Computed values

According to ωB97M-V//ωB97X-D3(BJ), gaseous Co(NH2)(cod) (name: amido(1,5-cyclooctadiene)cobalt) (remark: spin-contaminated) has a Co 3d character of the added electron's orbital in the geometry-optimised anion of 92 %, a Co 4s character of the added electron's orbital in the geometry-optimised anion of 4 % and an rms radius of the anion orbital holding the extra electron after geometry relaxation of 0.9 Å.